Calculated properties

interstitial H at the coincidence interface of Pnma NiSi(010) with two sheets of graphene, one solute atom in 1.13 nm², cells matched 4:21 at the surfaces, in-plane twist 12.6°, graphene strains 2.4% and 1% | r2SCAN+rVV10 (remark: not checked against measurements; an idealized interface, with no sites tried inside the graphene) | free-surface segregation energy from an interstitial site in bulk NiSi (negative if bound) (solute on the graphene fracture surface) 0.36 eV